DFT results

We ran PBEsol on HfTaW2O8 (C2/m) and found that its formation energy from the elements is -2.43 eV atom⁻¹.
When RhRuTi4 (P4/mmm) is calculated with AM05, the formation energy from the elements is -0.58 eV atom⁻¹.
When PtMoHfS6 (Cm) is calculated with HSE06 (remark: doubtful: it includes the strain energy of another functional's geometry), the formation energy from the elements is -0.80 eV atom⁻¹.
We ran PBEsol on Co4Ru5Nb3 (Pmmm) and found that its formation energy from the elements is -0.15 eV atom⁻¹.
When Au3AgNb6 (Amm2) is calculated with LDA (remark: doubtful: it includes the strain energy of another functional's geometry), the formation energy from the elements is -0.11 eV atom⁻¹.
When Li2Al (Immm) is calculated with RPA@r2SCAN, the formation energy from the elements is -0.13 eV atom⁻¹.
We ran PBEsol on InAgRuMg (P-42m) and found that its formation energy from the elements is -0.07 eV atom⁻¹.
When GaZn2AgTe4 (I-42m) is calculated with N12, the formation energy from the elements is -0.32 eV atom⁻¹.